DFT results

1. LiYMo3O8 (space group P3m1, trigonal): PBEsol density of states N(E) averaged over approximately EF ± 0.4 eV 0.008 states/eV per atom
2. Zr5ZnSn3 (space group P63/mcm), In substituting for Sn, 1 in 12: PBEsol density of states N(E) averaged over approximately EF ± 0.4 eV 0.740 states/eV per atom
3. Pd3Bi (space group Pmma, orthorhombic), magnesium substituting for bismuth (Mg_{Bi}) (site 2 of 2), substituted fraction x = 1/8: HSE06 density of states N(E) averaged over approximately EF ± 0.4 eV 0.359 states/eV per atom
4. Nb2FePd (space group P4/mmm): vdW-DF3-opt2 density of states N(E) averaged over approximately EF ± 0.4 eV 0.921 states/eV per atom
5. Y8Te (space group P-62m): LDA density of states N(E) averaged over approximately EF ± 0.4 eV 1.324 states/eV per atom
6. Sc4Pd2AgIn (space group R-3m, rhombohedral), neutral hydrogen interstitial (H_{i}), 32-atom simulation cell: vdW-DF2 density of states N(E) averaged over approximately EF ± 0.4 eV 0.887 states/eV per atom
7. YRhGa (space group Pnma, orthorhombic): HSE06 density of states N(E) averaged over approximately EF ± 0.4 eV 0.480 states/eV per atom
8. anti-CdI2-type Ti2O (space group P-3m1, trigonal), lead substituting for titanium (Pb_{Ti}), substituted fraction x = 1/18: TM density of states N(E) averaged over approximately EF ± 0.4 eV 0.438 states/eV per atom
9. Pt3In2 (space group P6_3/mmc, hexagonal), bismuth substituting for indium (Bi_{In}) (site 3 of 3), substituted fraction x = 1/16: HSE06 density of states N(E) averaged over approximately EF ± 0.4 eV 0.189 states/eV per atom
10. Sc5Ir6Sn (space group C2/m, monoclinic), niobium substituting for scandium (Nb_{Sc}) (site 2 of 3), substituted fraction x = 1/10: AM05 density of states N(E) averaged over approximately EF ± 0.4 eV 0.346 states/eV per atom
11. Pt5InGe (space group P4/mmm, tetragonal), neutral platinum monovacancy (V_{Pt}) (12-fold site), 28-atom simulation cell: r2SCAN density of states N(E) averaged over approximately EF ± 0.4 eV 0.384 states/eV per atom
12. SrCa3Zn2 (space group P4mm, tetragonal), copper substituting for zinc (Cu_{Zn}) (next to 4 Ca and 4 Sr), substituted fraction x = 1/8: PBEsol density of states N(E) averaged over approximately EF ± 0.4 eV 0.837 states/eV per atom
13. Sc3NiAu2 (space group P-3m1), Pt substituting for Au (site 3 of 3), 8.33% Pt: r2SCAN+SOC density of states N(E) averaged over approximately EF ± 0.4 eV 0.658 states/eV per atom
14. Fe11Si5 (space group Pm-3m, cubic), manganese substituting for silicon (Mn_{Si}) (site 1 of 3), substituted fraction x = 1/10: r2SCAN density of states N(E) averaged over approximately EF ± 0.4 eV 0.744 states/eV per atom, degree of spin polarisation around EF -14.63 %, total spin moment ms of the cell 37.15 μB, maximum local spin moment 2.694 μB
15. SrYPt2P2 (space group P-3m1, trigonal): LDA density of states N(E) averaged over approximately EF ± 0.4 eV 0.359 states/eV per atom
16. Hf4ZrRh (space group P4/mmm), Y substituting for Hf (12-fold site), 6.25% Y: r2SCAN density of states N(E) averaged over approximately EF ± 0.4 eV 1.014 states/eV per atom